* MgCdGe (space group F-43m), [111] axis strained by +2.25%, remaining dimensions unchanged: DFT (LDA) strain energy 2.616 meV/atom, stress along the uniaxial loading direction (positive for tension) 1.695 GPa
* ordered NaRbTe0.5Se0.5 (space group Imma): MACE-MPA-0 (machine-learned potential) ΔEf -0.98 eV per atom
* Zn2CdS3 (space group Cmc2_1): DFT-PBEsol min. optical phonon freq. at Γ (imag. as negative) 55.37 cm⁻¹
* C8H10N14O4 (space group P-1), +1% (001) biaxial strain: rVV10 harmonic average of the effective mass of holes over crystal directions 2.206 m_e, strain energy 0.197 meV/atom, mean in-plane stress σ∥ (positive = tensile) 0.295 GPa